r²SCAN+SOC predicts that monoclinic ordered CaLaAl<sub>0.5</sub>Ga<sub>1.5</sub>Si<sub>2</sub> [Cm, monoclinic] (remark: doubtful: it includes the strain energy of another functional's geometry) has a formation energy from the elements of -0.63 eV/atom.
r²SCAN+D3(BJ)-ATM+SOC gives La4PAsSb2 [P2/m] a formation energy from the elements of -1.66 eV/atom.
HSE06 gives tetragonal LaZr<sub>3</sub> [P4/mmm, tetragonal] a formation energy from the elements of 0.15 eV/atom.
LDA gives cubic RuZnGaAl [F-43m, cubic] a formation energy from the elements of -0.17 eV/atom.
SOGGA11 predicts that cubic ScZr<sub>3</sub>O [Pm-3m, cubic] has a formation energy from the elements of -0.97 eV/atom.
HSE06 predicts that ScSe [P63/mmc] (remark: doubtful: it includes the strain energy of another functional's geometry) has a formation energy from the elements of -1.79 eV/atom.
MACE-MPA-0 (machine-learned potential) predicts that tetragonal CsAgS [P4/nmm, tetragonal] has a formation energy from the elements of -0.58 eV/atom.
MACE-MPA-0+D3(BJ) (machine-learned potential) gives triclinic AlPTeSe<sub>3</sub> [P1, triclinic] a formation energy from the elements of -0.27 eV/atom.